When KNaSe in Pnma, orthorhombic is calculated with HSE06, the calculated E_gap is 3.11 eV.
When MnPd₉Al₂ in P4/mmm, tetragonal is calculated with r2SCAN, the μ0M is 0.29 T and the DOS spin polarization at EF is 0.0 %.
When C₂₆H₂₆S₂ in P1̄, triclinic is calculated with r2SCAN+rVV10 shifted to the HSE06 gap, the 589 nm refractive index along an indicatrix axis inclined at 42° to a is 1.63, the principal refractive index at 589 nm (axis inclined 45° to c) is 2.02 and the 589 nm refractive index along an indicatrix axis inclined at 48° to a is 2.38.
We ran r2SCAN on V₅B₂S in I4/mcm, tetragonal and found that its optical absorption per unit volume of a small spherical particle in water between 400 and 700 nm is 12 μm²/μm³ and its optical absorption per unit volume of a small spherical particle in water between 700 and 1350 nm is 4.8 μm²/μm³.